Computed values

Formula	Space group	System	Functional	Remark	Result
gas-phase dissociative electron attachment e⁻ + YMeCl2 → YMeCl + Cl⁻	-	-	ωB97M-V//ωB97X-D3(BJ)	not checked against measurements	thermodynamic energy threshold E_thr at 0 K 1.82 eV
bare W(110) slab	-	C atom (in C2H5Zn; bonded to 2 H, C and Zn) of reacted ZnEt2 (split into C2H5Zn (on W) and C2H5 (on W)), adsorbed at an areal density of 0.88/nm²	RPBE ΔSCF on r²SCAN+rVV10 geometries	its lab check passed, but had no case like this; other products may be lower	C 1s core-level binding energy (CLBE, Fermi-level reference, aligned to one measured peak) 283.25 eV
a-SiC:H with 42 at.% H (modeled as Si40C44H60)	-	reaction Si-H + NH3 → Si-NH2 + H2 of one molecule with one Si-H bond, r(Si–H) = 1.49 Å, one bond selected for low ETS, attacked Si CN = 1 (H) + 3 (C), leaving H CN = 1 (Si)	r²SCAN+rVV10	this method missed its lab check on reaction energies; the glass is a bond-switching model	overall reaction energy from the separated molecule and glass to the reacted glass and gaseous by-product (negative if exothermic) -0.46 eV
magnesium-doped tetragonal ZrO2 (space group P42/nmc) with Mg on 6.25% of its cation sites and compensating vacancies on 3.12% of its O sites	-	+2% biaxial strain relative to the polar phase's (111) plane, lowest-energy orientation for this phase, one Zr30Mg2O62 SQS cell	r²SCAN+rVV10	this method missed its lab check; the tetragonal cell is distorted, and is tetragonal only on average	mean static dielectric constant at fixed strain 30.5; clamped out-of-plane static dielectric constant, with the fourfold axis tilted about 55° from the normal 25.2; lowest eigenvalue of the clamped static dielectric tensor 20.9; intermediate principal static κ at fixed strain 31.7; largest eigenvalue of the static dielectric tensor at fixed strain 39.0
SiO2/Si0.75Ge0.25(001) strained to Si	-	Si dangling bond (backed by two Si and one Ge, a model of the Pb1 centre) near the interface, 1.0 Å into the Si0.75Ge0.25 from interface 1, total charge -1, reaction: Si-H + H in a bond of the channel → bare Si + H2	DFT-HSE06	one path at one site in one model; the bonds that change differ from those named; the products have a lower arrangement; this method missed its lab check	reverse energy barrier 1.07 eV
amorphous Si3N4 with surface densities of 4.3 NH2 and 4.3 NH per nm²	-	reaction C5H9O2* + H2O → tBuCOOH + OH* at a full inhibitor layer of pivalic acid (bound by tBuCOOH + NH2* → C5H9O2* + NH3; 3.4 per nm²), A = 1.16 nm² per cell	r²SCAN+rVV10	this method missed its lab check on layers' densities and losses; its edge-sharing tetrahedra may be unusually reactive; one patch of a glass that a learned potential made; the slab has a lower form	final-state energy with products adsorbed, relative to reactants at infinite separation -0.92 eV; E(separated products) − E(separated reactants) 0.04 eV; energy cost of desorbing the volatile by-product 0.96 eV
NbReSi	P-62m, no. 189	crystal structure from r2SCAN	LAK	-	Fermi velocity averaged over the Fermi surface 3.11 ×10⁵ m/s
InGaZnO4	P2/m	Hf on In's site next to interstitial O, Ga and Zn ordered in rows, charge 0, spin 1/2, on the In site with 6 O at a mean 2.19 Å, about Cs symmetry, nucleus: In with 6 O at 2.09 to 2.25 Å, 4.45 Å from the atom with the most spin, mean of 2 alike	DD-PBE0 on HSE06 geometries	this charge is never the stable one	¹¹⁵In nuclear quadrupole coupling constant 228 MHz; Voronoi atomic spin population ρ 0.002 electrons
pair of neutral F and Br atoms in vacuum	-	lowest-energy spin-unrestricted solution found	scalar-relativistic r²SCAN	-	net unpaired electron count at an internuclear distance of 0.5 Å 2; net unpaired electron count at an internuclear distance of 0.6 Å 0.00; net unpaired electron count at an internuclear distance of 0.7 Å 0.00; net unpaired electron count at an internuclear distance of 0.8 Å 0.00; net unpaired electron count at an internuclear distance of 0.9 Å 0.00; net unpaired electron count at an internuclear distance of 1 Å 0.00
Ge(GeH3)2(OH)-H + H2O2 reaction (Ge–H oxidation, aqueous, Ge cluster model)	-	microsolvated by 3 additional waters, 1 mol/L etchant, concerted oxidation	PBE0-D3(BJ)/SMD//B3LYP-D4	this method missed its lab check; the change with temperature is unreliable; B3LYP-D4 and ωB97M-V disagree, so the saddle may be misplaced; ωB97M-V's barriers for Ge and SiGe are far above those from measured etch rates	log10 of the pseudo-first-order Eyring rate constant per bond in s⁻¹ at 80 °C and 1 mol/L etchant -6.3
polar orthorhombic (Pca21) HfO2 with Be on 6.25% of the cation sites and compensating vacancies on 3.12% of the O sites	-	stress-free, one quasi-random Hf30Be2O62 cell	DFT-r2SCAN	not checked against measurements	lattice constant a 5.228 angstrom; lattice parameter b 5.041 angstrom; lattice parameter c 5.062 angstrom
amorphous-state AlOF	-	reaction Al(C2H5)2* + F* → Al vacancy + AlF(C2H5)2(g) at a top Al atom (originally bonded to 4 F and 2 O), with surface reconstruction, 1.39 nm² surface cell	RPBE//r²SCAN+rVV10	not checked against measurements; a state may be metastable; one site of one small amorphous model	etch product desorption energy 1.06 eV
the gas-phase ion-pair formation e⁻ + SnCl3(StBu) → SnCl2(StBu)⁺ + Cl⁻ + e⁻	-	-	PBE0-D3(BJ)//ωB97X-D3(BJ)	not checked against measurements	thermodynamic energy threshold E_thr at 0 K 7.57 eV
gas-phase dissociation PtCp(OH) → Pt(OH) + Cp	-	-	PBE0-D3(BJ)//ωB97X-D3(BJ)	not checked against measurements	BDE at 0 K 3.38 eV
Pca2_1 Hf0.5Zr0.5O2:(Ga,Sc) with 6.25% Ga and 6.25% Sc on the cation sublattice and 3.12% charge-compensating V_O on the O sublattice	-	no applied stress, one SQS realization with cell contents Hf14Zr14Ga2Sc2O62	DFT-r2SCAN	not checked against measurements; a more distorted form of the stress-free polar phase is lower	VRH bulk modulus 189 GPa; modulus of rigidity (Hill average) 87 GPa
AbA/CaC/AbA/BaB-stacked 4-layer MoS2	-	site letters run upward through the stack, cations lowercase and anions uppercase	optB86b-vdW	not checked against measurements	interlayer distance between the facing atomic planes of layers 1 and 2 from the bottom 3.037 angstrom; interlayer distance between the facing atomic planes of layers 2 and 3 from the bottom 3.036 angstrom; interlayer distance between the facing atomic planes of layers 3 and 4 from the bottom 3.059 angstrom